First-principles data

Calculations on the reaction imidazole → C3H3N2* + H* (by C-H scission, on the surface's metal atoms) on clean TiN(100) (1.16 nm² cell) with r²SCAN+rVV10 (remark: its electronic state is in doubt) yield a Bader charge of the reacting C atom at the transition state of 0.69 e and a Bader charge of the reacting H atom at the transition state of -0.24 e. Calculations on the etch step (*C)3Si(OH) + H2O(g) → (*C)2Si(OH)2 + *CH (H2O breaking the Si-C back bond) on 4H-SiC(0001), with one OH on each top Si atom (0.98 nm² cell) with r²SCAN+rVV10 (remark: on the hexagonally stacked one of this polytype's two terraces; the saddle covers only a later part of the step; charges from the smooth valence density) yield a Bader charge of the reacting C atom at the transition state of -2.61 e, a Bader charge of the reacting Si atom at the transition state of 2.92 e, a Bader charge of the reacting O atom at the transition state of -1.42 e and a Bader charge of the reacting H atom at the transition state of 0.54 e. Calculations on the reaction Hf(NMe2)4 → C8H23HfN4* + H* (by C-H scission; Hf(NMe2)4 = tetrakis(dimethylamido)hafnium) at a full inhibitor layer of iodoethane (bound by EtI → C2H5* + I*; 2.7 per nm²), less one molecule per cell, on clean copper (111) surface (1.48 nm² cell) with r²SCAN+rVV10 (remark: an unconfirmed saddle) yield a Bader charge of the reacting C atom at the transition state of 0.55 e and a Bader charge of the reacting H atom at the transition state of -0.23 e. Calculations on the reaction EtI → I* + C2H5* (EtI = iodoethane) on clean molybdenum (110) surface (1.12 nm² cell) with r²SCAN+rVV10 yield a Bader charge of the reacting C atom at the transition state of -0.10 e and a Bader charge of the reacting I atom at the transition state of -0.30 e. Calculations on the reaction [CO2]H* + RuO4 → [CO2]ORuO2(OH)* at a full inhibitor layer of HCOOH (bound by HCOOH + NH2* → CHO2* + NH3; 4.3 per nm²) on amorphous Si3N4, surface groups: 4.3 NH2/nm² + 4.3 NH/nm² (1.16 nm² cell) with r²SCAN+rVV10 (remark: one patch of a glass that a learned potential made; the slab has a lower form) yield a Bader charge of the reacting C atom at the transition state of 1.68 e and a Bader charge of the reacting H atom at the transition state of 0.33 e. Calculations on the reaction IMe → C5H7N2* + H* (by C-H scission; IMe = 1,3-dimethylimidazol-2-ylidene) on bare Ru(0001) (1.01 nm² cell) with r²SCAN+rVV10 yield a Bader charge of the reacting C atom at the transition state of 0.20 e and a Bader charge of the reacting H atom at the transition state of -0.01 e. Calculations on the reaction Ru(EtCp)2 → C14H17Ru* + H* (dissociative adsorption) on Ir(111), with a quarter layer of O in fcc hollows (2×2) (1.02 nm² cell) with r²SCAN+rVV10 yield a Bader charge of the reacting C atom at the transition state of -0.13 e and a Bader charge of the reacting H atom at the transition state of 0.04 e. With r²SCAN+rVV10, we obtain for the reaction Ru(PhEt)(Et-chd) → C16H21Ru* + H* (by C-H scission; Ru(PhEt)(Et-chd) = (1-ethyl-1,4-cyclohexadiene)(ethylbenzene)ruthenium) on clean platinum (111) surface (1.07 nm² cell) (remark: crowded by its periodic images; its electronic state is in doubt) a Bader charge of the reacting C atom at the transition state of -0.16 e and a Bader charge of the reacting H atom at the transition state of 0.07 e.